Computed values

Within transition-state theory on rev-vdW-DF2//r²SCAN+rVV10, the etch step (*Si)2(*SiI)SiI + I2(g) → (*Si)(*SiI)SiI2 + *SiI (I2 breaking the Si-Si back bond) on (2×1)-reconstructed Si(100) surface with each dimer atom capped by a single I (1.18 nm² cell) (remark: r2SCAN+rVV10 missed its lab check on barriers; a higher saddle may lie on the way; a lower path may exist; includes the strain of a crowded layer) is found to have a log10 of the rate of crossing the barrier in s⁻¹ (from the gas at 1 Torr, per free site, 25 °C) of -36.0, a log10 of the rate of crossing the barrier in s⁻¹ (from the gas at 1 Torr, per free site, 250 °C) of -20.0, a log10 of the rate of crossing the barrier in s⁻¹ (from the gas at 1 Torr, per free site, 600 °C) of -11.4, a log10 of the rate constant of crossing the barrier in s⁻¹ (from the adsorbed state, 25 °C) of -30.5, a log10 of the rate constant of crossing the barrier in s⁻¹ (from the adsorbed state, 250 °C) of -12.4 and a log10 of the rate constant of crossing the barrier in s⁻¹ (from the adsorbed state, 600 °C) of -2.8.